La4N2S3 in C2/m, at 300 K
functional: r2SCAN+rVV10
lattice thermal conductivity along the a axis within a single 100 nm grain: 2.6 W m⁻¹ K⁻¹
κL along b in a single 100 nm grain: 6.0 W m⁻¹ K⁻¹
grain-interior phonon thermal conductivity parallel to c at 100 nm grain size: 3.4 W m⁻¹ K⁻¹